First-principles data

Crystal; Space group; Theory; Calculated band gap [eV]
Na2H2Te; C2/c; HSE06 hybrid DFT; 3.69